α-cristobalite SiO$_2$(101) surface with 4.9 single silanol groups per nm², band of the Si-O stretch of OH bonded to Si (mixed with the motion of the slab's own bonds; 2 modes per cell) at the reacting site before the step O-HfCl3* + NH3 → O-HfCl2(NH2)* + HCl (earlier: HfCl4 binds at O-H and loses Cl as HCl), 1.6 nm² cell; GGA-PBEsol; mean length of the stretching bonds: 1.623 Å
monoclinic HfO$_2$ in #14, La$_{\mathrm{Hf}}$-Si$_{\mathrm{Hf}}$ associate, charge 0, spin 1/2, about C1 symmetry, nucleus: O with 3 Hf at 2.05 to 2.12 Å, 2.68 Å from the atom with the most spin; HSE (remark: a lower, rearranged state exists); isotropic ¹⁷O hyperfine coupling a: -5.01 MHz; axial ¹⁷O hyperfine coupling b (A∥ = a + 2b): -3.52 MHz; quadrupole coupling eQVzz/h of ¹⁷O: -0.73 MHz; field-gradient asymmetry η: 0.72; net spin on the atom (in its Voronoi cell): 0.019 electrons; net s spin on the atom (in its PAW sphere): 0.001 electrons